splitting of RuCl2(CO)2* into RuCl2(CO)* and CO* on the (0001) face of ruthenium with preadsorbed chlorine at 5.9 × 10¹⁴ cm⁻², cell cross-section 1.02 nm^2
functional: harmonic transition-state theory on rev-vdW-DF2
remark: this method missed its lab check on clean surfaces' barriers; the barrier may be too high, as the path starts above the reactants' lowest state; the saddle has no imaginary mode on a rigid slab; the barrier may be too low, as DFT didn't follow the whole path; an earlier saddle may be higher
log₁₀ of the forward rate constant k_f (s⁻¹) at 200 °C: 0.8
log₁₀ of the forward rate constant k_f (s⁻¹) at 300 °C: 2.8
log₁₀ of the forward rate constant k_f (s⁻¹) at 400 °C: 4.3

Mo(321) surface step *Mo(acac)2 → *Mo(CH₃C(O)CHC(CH₂)O)(acac) + *H, acac: acetylacetonate
functional: harmonic transition-state theory on optB88-vdW//rev-vdW-DF2
remark: the same calculation in rev-vdW-DF2 missed its lab check on barriers
log₁₀ of the forward rate constant k_f (s⁻¹) at 200 °C: 12.7
log₁₀ of the forward rate constant k_f (s⁻¹) at 300 °C: 12.9
log₁₀ of the forward rate constant k_f (s⁻¹) at 400 °C: 13.0
log10 of the reverse rate constant in s⁻¹ at 300 °C, per site at unit coverages: 5.2

the reaction Rh(CH2CHCH2)(CH2CHCH)* → Rh(CH2CHCH2)* + CH2CHCH* on Rh(211)
functional: harmonic transition-state theory on r²SCAN+rVV10//rev-vdW-DF2
remark: the same calculation in rev-vdW-DF2 missed its lab check on barriers; the saddle has no imaginary mode on a rigid slab; the slab's lower magnetic state isn't used
log₁₀ of the forward rate constant k_f (s⁻¹) at 200 °C: 9.5
log₁₀ of the forward rate constant k_f (s⁻¹) at 300 °C: 10.0
log₁₀ of the forward rate constant k_f (s⁻¹) at 400 °C: 10.4
log10 of the reverse rate constant in s⁻¹ at 300 °C, per site at unit coverages: 9.5